Calculated properties

[DD-RSH-CAM] In₄AsP₃ in P4̄3m, no. 215, interstitial C (Cᵢ), an ordered alloy (remark: a lower state may be missing; this method missed its lab check): (1+/0) defect level above the top of the valence band = 0.60 eV, donor ionization energy (1+/0) = 0.58 eV
[DFT-HSE06] HfZrO₄ in Cmmm, no. 65, As-on-Hf substitution (AsHf) (remark: the host's gap may be too narrow; this method missed its lab check): (1+/1-) defect level above the top of the valence band = 2.76 eV, (1+/1-) defect level below the bottom of the conduction band = 2.56 eV
[DFT-r2SCAN] O interstitial defect in amorphous InGaZnO₄, at a site where it rests at charge 0 as a peroxide ion, with O bonded to Ga at 1.98 Å, Zn at 2.23 Å, In at 2.25 Å, and O bonded to Ga at 1.97 Å, Zn at 2.43 Å (remark: a learned potential made the glass; not checked against measurements, and a related check on crystals missed; one site in one model): (0/2-) defect level above the top of the valence band = 0.20 eV
[DFT-HSE06] α-GaN, Pb-on-Ga substitution (PbGa), in its lowest form at each charge (remark: not checked against measurements): (1+/0) defect level above the top of the valence band = 2.67 eV, linear pressure coefficient of ε(+1/0) − E_VBM = 20 meV/GPa, pressure coefficient of the depth of the (+1/0) charge transition level below the conduction band edge = 18 meV/GPa